1. Rh$_2$Sn (0 0 1) (Pnma, orthorhombic), 8.0 Å film: HSE density of states N(E) averaged over approximately E$_F$ ± 0.2 eV 0.542 states/eV per atom
2. Ni2AuIn2 (P4/mbm): GGA-PBEsol density of states N(E) averaged over approximately E$_F$ ± 0.2 eV 0.515 states/eV per atom